Formula  Space group  System  lab value  Theory  Remark  Result
Ir4Mg3Si  I4/mmm  -  -  r2SCAN+SOC  -  atomic volume 14 Å³/atom
Co<sub>2</sub>ZrSi<sub>2</sub>  I4/mmm  -  -  r²SCAN  -  a 3.719 angstrom; c 9.601 angstrom; density ρ 6.634 g/cm³; average nearest-neighbor distance 2.356 angstrom
SrScSb  I4/mmm  -  -  r²SCAN  -  atomic volume 30 Å³/atom
NiS<sub>2</sub>  P-3m1  -  NiS2 (Pa-3): formation enthalpy -130 kJ/mol  HSE06+D3(BJ)  doubtful: it includes the strain energy of another functional's geometry  ΔH<sub>f</sub> -0.4 eV/atom
V<sub>6</sub>NiP  P-3  -  -  PET-OMat-S (machine-learned potential)  -  polycrystalline shear wave velocity 3.825 km/s; Debye temperature Θ<sub>D</sub> from the average sound velocity 545.9 K
Ga<sub>4</sub>AlP<sub>2</sub>As<sub>3</sub>  Imm2  (010) in-plane biaxial strain of +2.4%, no out-of-plane cell relaxation  -  GGA-PBEsol  -  electron band mass 0.05 m_e
Ge<sub>3</sub>SnC<sub>4</sub>  Pm  -  -  HSE  -  N(E) within ~0.2 eV of E<sub>F</sub> 0.175 states/eV per atom
Fe<sub>3</sub>Pt  Immm  -  -  RPA@PBEsol  doubtful: it includes the strain energy of another functional's geometry  ΔH<sub>f</sub> -0.1 eV/atom
Pb2Zn3SnS6  P3m1  -  -  GGA-PBEsol  -  density ρ 5.962 g/cm³; average nearest-neighbor distance 2.534 angstrom; a 3.837 angstrom; c 20.13 angstrom; mean bond length between the Zn site and its 6 nearest neighbours 2.697 angstrom
Ti<sub>3</sub>MoSi<sub>4</sub>  Pm  -  -  r²SCAN  -  a 4.956 angstrom; unit cell dimension b 3.652 angstrom; c 6.414 angstrom; density ρ 5.034 g/cm³; average nearest-neighbor distance 2.463 angstrom; interaxial angle β in the conventional cell 90.62 deg
K2TlBr3  Immm  -  -  r²SCAN  -  lowest zone-center optical phonon frequency (negative if imaginary) 39.21 cm-1
HfIrIn<sub>5</sub>  P4/mmm  -  -  HSE  -  calculated bandgap energy 0.0 eV
α-ThSi2-type LaSi<sub>2</sub>  I4<sub>1</sub>/amd  -  formation enthalpy -183 kJ/mol (298 K)  DFT-LDA  -  ΔH<sub>f</sub> -0.7 eV/atom
NbSb<sub>6</sub>O<sub>12</sub>  R-3  -  -  SevenNet-l3i5 (machine-learned potential)  -  arithmetic mean of the Voigt and Reuss shear moduli 12.61 GPa; modulus of elasticity (Hill average) 32.03 GPa; elastic tensor component C<sub>11</sub> 35.54 GPa; elastic tensor component C<sub>12</sub> 18.01 GPa; elastic tensor component C<sub>13</sub> 9.31 GPa; elastic tensor component C<sub>33</sub> 68.36 GPa
Sb  R-3m  -  -  HSE06+D3(BJ)  doubtful  Fermi-surface average of v<sub>F</sub> 7.001 10⁵ m/s
rock salt InN  -  -  -  CHGNet 0.3.0 (machine-learned potential)  -  arithmetic mean of the Voigt and Reuss shear moduli 34.49 GPa; modulus of elasticity (Hill average) 92.70 GPa; elastic tensor component C<sub>11</sub> 133.4 GPa; elastic tensor component C<sub>12</sub> 81.83 GPa; elastic tensor component C<sub>44</sub> 41.88 GPa; polycrystalline Poisson's ratio ν (Hill average) 0.344